gaseous InCl2(NEtMe), name: dichloro(ethylmethylamido)indium | binary-encounter-Bethe (BEB) theory on G0W0 levels//ωB97X-D3(BJ) (remark: this method missed its lab check) | peak total electron-impact ionization cross section 22.0 Å²
perovskite-type CaTiO₃/CaHfO₃ superlattice with (111) interfaces, 3 and 1 cation planes in turn, stress-free | PBEsol (remark: not checked against measurements) | energy relative to 0.75 perovskite CaTiO3 + 0.25 perovskite CaHfO3 47.2 meV per formula unit
fluorinated wurtzite ZnO(10-10), with 11.9 F per nm², surface Zn atom (bonded to O and 2 F, and to N of the adsorbate; 0.2 Å below the adsorbate-free surface's top heavy atom) beside intact adsorbed SiMe2(NMe2)2, coverage 0.75 per nm² | r2SCAN ΔSCF on r2SCAN+rVV10 geometries (remark: its lab check passed, but had no case like this; the surface is metastable, as it has a lower form; its calibration, in a metal, may not carry over; a bond of the surface opens) | core-level Zn 2p3/2 binding energy (from the vacuum level of the adsorbate-free surface, calibrated to one measured line) 1027.85 eV
ordered Mg₀.₂₅Zn₀.₇₅Se in P4̄3m, cubic, N-on-Se substitution (N_Se), an ordered alloy, with the pure elements as reservoirs | r2SCAN with HSE06 band edges (remark: not checked against measurements) | formation energy with Fermi level in mid gap 2.50 eV | most stable charge with Fermi level in mid gap -1 e